Computed values

[r2SCANh] Ti4Pt4Sn3Pb in P-43m (remark: doubtful: it includes the strain energy of another functional's geometry): ΔE_mix vs. F-43m TiPtSn and F-43m TiPtPb = -0.343 meV per atom